Calculated properties

We ran r2SCAN+D3(BJ)-ATM on the MoV3(110) surface (space group Cmcm) (4.9 Å film) and found that its work function φ is 3.93 eV.
We ran r²SCAN on the AsGa2In2P3(010) surface (space group Cm) (6.0 Å film) and found that its E_vac − E_CBM is 4.34 eV.
When S substituting for P (SP) in AuBa2P (space group R3m) (1 in 7) is calculated with vdW-DF-cx (remark: doubtful), the total spin moment ms of the cell is 0.250 Bohr magnetons and the largest atomic spin magnetic moment is 0.002 Bohr magnetons.
When the (101) surface of MoPt3Cu2 (space group P4/mmm) (8.0 Å film) is calculated with HSE (remark: doubtful: it includes the strain energy of another functional's geometry), the surface energy per unit area is 2.17 J/m^2.
When AlTa10Zn (space group C2/m) is calculated with r²SCAN, the avg. distance from Al to its 14 NNs is 3.012 angstrom and the avg. distance from Zn to its 14 NNs is 3.015 angstrom.
When the Ag2InZr(110) surface (space group P4mm) (9.0 Å film) is calculated with MS-PBEl, the work function φ is 3.92 eV.
We ran r2SCAN+D4+SOC on the Cu2La3Zn(110) surface (space group P4/mmm) (10.3 Å film) and found that its density of electronic states g(E) within roughly 0.2 eV on either side of the Fermi level is 0.961 states/eV per atom.
When a neutral Te vacancy (site 3 of 3) in Pb6SeTe5 (space group Pmmm) (24-atom cell) is calculated with r2SCAN+rVV10, the computed largest gap near EF is 0.422 eV and the computed HOMO-LUMO gap is 0.422 eV.
When Ru substituting for Si (RuSi) (site 2 of 2) in Se2Si (space group P2_1/c) (1 in 8) is calculated with PET-OMAD-S (machine-learned potential) (remark: doubtful: it includes the strain energy of another functional's geometry), the substitution energy is 2.08 eV.
We ran r2SCAN+D4 on a sheet of In2Ga6Se7S (space group Cm) (2 layers) (remark: doubtful) and found that its E_vac − E_CBM is 3.88 eV.
When AlGaRh2 (space group P2_1) is calculated with GGA-PBEsol, the RhAl–RhGa mixing energy (P213 endmembers as reference) is -0.790 meV/atom.
We ran r²SCAN on a slab model of the (001) surface of C2Nb2V (about 11 Å thick (on the ordered crystal's own axes), with Cr for the outermost V) and found that its density of electronic states g(E) within roughly 0.2 eV on either side of the Fermi level is 0.477 states/eV per atom, its spin polarisation near the Fermi level is 26.56 % and its largest atomic spin magnetic moment is 2.864 Bohr magnetons.
When a (11-20) film of Ta4SnC2P (about 8 Å thick (on the ordered crystal's own axes), with Ge for the outermost Sn) is calculated with optB88-vdW, the density of electronic states g(E) within roughly 0.2 eV on either side of the Fermi level is 0.587 states/eV per atom.
We ran HSE on a neutral O interstitial in Ra2LuSbO6 (space group Fm-3m) (30-atom cell) and found that its computed HOMO-LUMO gap is 2.642 eV, its total spin moment ms of the cell is 2 Bohr magnetons and its largest atomic spin magnetic moment is 1.306 Bohr magnetons.
When a neutral Mg-on-Be antisite (MgBe) (site 1 of 2) in BeCdMg2S4 (space group R3m) (64-atom cell, from the pure elements) is calculated with rev-vdW-DF2 (remark: doubtful: it includes the strain energy of another functional's geometry), the formation energy is -1.33 eV.
We ran GGA-PBEsol on Au3Ti2 (space group P4/nmm) and found that its compression modulus is 171 GPa.